Computed values

MnIO₂ (#166) by r²SCAN+U -> Mn 3d projected DOS at the Fermi level (states/eV per Mn atom) 0.21, I 5p projected DOS at the Fermi level (states/eV per I atom) 0.44, O 2p projected DOS at the Fermi level (states/eV per O atom) 0.19
MnHf₆Sb₂ (#189) by r2SCAN -> Hf 5d projected DOS at the Fermi level (states/eV per Hf atom) 0.48, Mn 3d projected DOS at the Fermi level (states/eV per Mn atom) 0.49, Sb 5s projected DOS at the Fermi level (states/eV per Sb atom) 0.004, Sb 5p projected DOS at the Fermi level (states/eV per Sb atom) 0.042
Co₁₀V₂Y (#71) by r2SCAN -> Y 4d projected DOS at the Fermi level (states/eV per Y atom) 0.41, V 3d projected DOS at the Fermi level (states/eV per V atom) 0.89, Co 3d projected DOS at the Fermi level (states/eV per Co atom) 0.73
ZnAu₁₄Pt (#38) by r2SCAN -> Pt 5d projected DOS at the Fermi level (states/eV per Pt atom) 0.24, Au 5d projected DOS at the Fermi level (states/eV per Au atom) 0.066, Zn 3d projected DOS at the Fermi level (states/eV per Zn atom) 0.003
V3Mn8Al (P3m1) by r2SCAN -> V 3d projected DOS at the Fermi level (states/eV per V atom) 1.00, Mn 3d projected DOS at the Fermi level (states/eV per Mn atom) 0.63, Al 3p projected DOS at the Fermi level (states/eV per Al atom) 0.14
Nb₃TiZr₃N₈ (#166) by r2SCAN -> Zr 4d projected DOS at the Fermi level (states/eV per Zr atom) 0.41, Ti 3d projected DOS at the Fermi level (states/eV per Ti atom) 1.15, Nb 4d projected DOS at the Fermi level (states/eV per Nb atom) 0.87, N 2p projected DOS at the Fermi level (states/eV per N atom) 0.13
Ga₂Pd₃Ca (#191) by r2SCAN -> Ca 3d projected DOS at the Fermi level (states/eV per Ca atom) 0.11, Pd 4d projected DOS at the Fermi level (states/eV per Pd atom) 0.11, Ga 4s projected DOS at the Fermi level (states/eV per Ga atom) 0.030, Ga 4p projected DOS at the Fermi level (states/eV per Ga atom) 0.29
Au₅Cu₆Si (#71) by r2SCAN -> Cu 3d projected DOS at the Fermi level (states/eV per Cu atom) 0.099, Au 5d projected DOS at the Fermi level (states/eV per Au atom) 0.075, Si 3p projected DOS at the Fermi level (states/eV per Si atom) 0.46
Ti6CP2 (C2/m) by r2SCAN -> Ti 3d projected DOS at the Fermi level (states/eV per Ti atom) 0.95, C 2p projected DOS at the Fermi level (states/eV per C atom) 0.073, P 3p projected DOS at the Fermi level (states/eV per P atom) 0.048
CrIr2Pt (P4/mmm) by r2SCAN -> Cr 3d projected DOS at the Fermi level (states/eV per Cr atom) 0.87, Ir 5d projected DOS at the Fermi level (states/eV per Ir atom) 0.75, Pt 5d projected DOS at the Fermi level (states/eV per Pt atom) 0.45
MnLiCs₂Br₆ (#164) by r²SCAN+U+rVV10 -> Mn 3d projected DOS at the Fermi level (states/eV per Mn atom) 0.55, Br 4p projected DOS at the Fermi level (states/eV per Br atom) 0.33
MnP-type MoAs by r2SCAN -> Mo 4d projected DOS at the Fermi level (states/eV per Mo atom) 0.88, As 4s projected DOS at the Fermi level (states/eV per As atom) 0.017, As 4p projected DOS at the Fermi level (states/eV per As atom) 0.085
ZnNb₂Ti (#123) by r2SCAN -> Ti 3d projected DOS at the Fermi level (states/eV per Ti atom) 1.26, Nb 4d projected DOS at the Fermi level (states/eV per Nb atom) 0.81, Zn 3d projected DOS at the Fermi level (states/eV per Zn atom) 0.018
Ga₃La₅ (#130) by r2SCAN -> La 5d projected DOS at the Fermi level (states/eV per La atom) 0.83, La 4f projected DOS at the Fermi level (states/eV per La atom) 0.082, Ga 4s projected DOS at the Fermi level (states/eV per Ga atom) 0.023, Ga 4p projected DOS at the Fermi level (states/eV per Ga atom) 0.39
Sn₃CoV₁₂ (#47) by r2SCAN -> V 3d projected DOS at the Fermi level (states/eV per V atom) 1.16, Co 3d projected DOS at the Fermi level (states/eV per Co atom) 0.55, Sn 5s projected DOS at the Fermi level (states/eV per Sn atom) 0.014, Sn 5p projected DOS at the Fermi level (states/eV per Sn atom) 0.15
Al₃Sc₁₀Sb₃ (#189) by r2SCAN -> Sc 3d projected DOS at the Fermi level (states/eV per Sc atom) 0.88, Al 3p projected DOS at the Fermi level (states/eV per Al atom) 0.27, Sb 5s projected DOS at the Fermi level (states/eV per Sb atom) 0.007, Sb 5p projected DOS at the Fermi level (states/eV per Sb atom) 0.059